{"compound": "hydroxyl-covered monoclinic HfO2(-111) with OH densities of 2.3 nm⁻² (terminal) and 2.3 nm⁻² (bridging)", "system": "Cr atom (bonded to 6 C) of intact adsorbed Cr(CO)6, 0.76 nm⁻² coverage", "method": "PBEsol ΔSCF on r²SCAN+rVV10 geometries", "remark": "not checked against measurements; a bond of the surface opens; less sure for a transition metal in a compound", "E_B(Cr 2p3/2) − E_B(Cr 2p3/2 of Cr bonded to 6 C in gas-phase Cr(CO)6) [eV]": -1.82}